Calculated properties

| compound | symmetry | system | method | formation energy [eV atom⁻¹] | observed |
|---|---|---|---|---|---|
| Ca2TlRbF6 | No. 225 | - | r2SCAN | -3.5 | - |
| AlZrPt2 | No. 194 | - | PBE | -1.1 | - |
| TiBaS3 | No. 4 | - | r2SCAN | -1.9 | - |
| Hf2MnO5 | No. 63 | - | PBE | -2.9 | - |
| ReB2 | Pmmn | - | PBE | -0.4 | - |
| HfRb2O3 | No. 12 | - | r2SCAN+rVV10 | -2.7 | - |
| MnP2O6 | No. 121 | - | r2SCAN | -2.3 | - |
| MnYAs | No. 129 | - | r2SCAN | -0.9 | - |
| Mn2MoO4 | C2/m | - | r2SCAN+U | -1.9 | - |
| Co3Na5O8 | No. 12 | - | r2SCAN | -1.5 | - |
| MnRb4TeCl4 | No. 8 | - | r2SCAN+rVV10 | -1.9 | - |
| ferberite (WFeO4) | No. 13 | - | PBE | -1.8 | formation enthalpy = -274.1 kcal/mol (298 K) |
| IrTeBr | No. 31 | - | r2SCAN+rVV10 | -0.1 | - |
| Ca3Al2O6 | I4/mmm | - | r2SCAN | -3.3 | Ca3Al2O6 (Pa-3): formation enthalpy = -857.5 kcal/mol (298 K) |
| CrPdTlF6 | No. 216 | - | r2SCAN+U | -2.2 | - |
| PbNaSb | No. 186 | - | r2SCAN | -0.3 | - |
| rhombohedral perovskite AlLaO3 | - | no spin | r2SCAN | -3.6 | AlLaO3 (perovskite, R-3c): formation enthalpy = -1801.6 kJ/mol (298 K) |
| CsPaS3 | P63/mmc | - | r2SCAN+rVV10 | -1.8 | - |
| Co2CuS3 | No. 9 | - | r2SCAN | -0.4 | - |
| BeSc2C2 | No. 139 | - | r2SCAN+rVV10 | -0.5 | - |
| W2SrO7 | No. 139 | - | r2SCAN | -2.5 | - |
| Pd3LaS4 | No. 223 | - | PBE | -1.0 | - |
| InNbOs2 | No. 225 | - | r2SCAN | -0.1 | - |
| Mn2LiAsN | No. 123 | - | r2SCAN | -0.6 | - |
| FeFrF3 | No. 20 | - | r2SCAN+U | -2.7 | - |
| ScTa4B4C | Immm | - | PBE | -0.8 | - |
| Th2N2Po | No. 139 | - | r2SCAN+rVV10 | -2.0 | - |
| Ga2VTi5 | No. 115 | - | PBEsol | -0.3 | - |
| ZrH | No. 148 | - | r2SCAN | -0.4 | - |
| CdRh2Mg | No. 225 | - | r2SCAN | -0.3 | - |
| Cs3LaCl6 | Fm-3m | - | r2SCAN0 | -2.5 | - |
| Au3Rb3Sb2 | No. 166 | - | PBE | -0.5 | - |